{"compound": "P6/mmm SrPd5(10-10) on P4mm PbTiO3(100)", "method": "r2SCAN+rVV10", "remark": "this method failed a lab check: work of separation", "work per unit area to separate the interface into two free surfaces [J m⁻²]": 1.44}
{"compound": "La2SiO5(100)–Rh(111) interface", "method": "r2SCAN+rVV10", "remark": "this method failed a lab check: a work of adhesion's change between two substrates", "reversible work per unit area to separate the interface into two free surfaces [J m⁻²]": 1.18, "work of adhesion (limited to the metal's work of cohesion) [J m⁻²]": 1.18, "wetting angle [°]": 124}
{"compound": "Ia-3 Tm2O3(110) on R3m InSe(0001)", "method": "r2SCAN+rVV10", "work per unit area to separate the interface into two free surfaces [J m⁻²]": 0.401, "shortest film–substrate distance [Å]": 2.87, "dipole potential step across the interface [eV]": -0.228}
{"compound": "F-43m ZnTe(110) on P21/c As2Se3(010)", "method": "r2SCAN+rVV10", "work per unit area to separate the interface into two free surfaces [J m⁻²]": 0.275, "shortest film–substrate distance [Å]": 2.78, "dipole potential step across the interface [eV]": 0.381}